Computed values

Crystal; Space group; System; observed; Theory; Calculated lowest direct band-gap energy E_dir [eV]
half-Heusler NbFeSb; -; -; -; r²SCAN; 1.363
tetragonal RbKNb2O6; P4/mmm, #123; uniaxially strained by -0.8% along [001]; -; GGA-PBEsol; 1.534
thortveitite-type In2Ge2O7; C2/m; -1.2% uniaxial strain along [001]; unstrained In2Ge2O7 (C2/m): band gap = 4.43 eV; HSEsol; 3.722
hexagonal Hf2N2S; P6_3/mmc, #194; -; -; r²SCAN; 2.329
trigonal MgCd3Zn2S6; P3m1, #156; uniaxially strained by +0.75% along [1-100]; -; PBE+D3(BJ); 1.513
monoclinic Ge3Si13; Pm, #6; under biaxial strain of -0.75% in the (001) plane; -; PBE0@PBE; 1.797
rhombohedral CdHfCl6; R-3m, #166; -; -; HSE06@PBE; 5.421
RbTlSnF6; P3m1; on the lattice of CsTlSnF6; -; MS2; 5.108